Computed values

When InPt8Ca3 in #160 is calculated with r²SCAN, the Ca 3d projected DOS at the Fermi level (states/eV per Ca atom) is 0.15, the Pt 5d projected DOS at the Fermi level (states/eV per Pt atom) is 0.42, the In 5s projected DOS at the Fermi level (states/eV per In atom) is 0.041 and the In 5p projected DOS at the Fermi level (states/eV per In atom) is 0.31.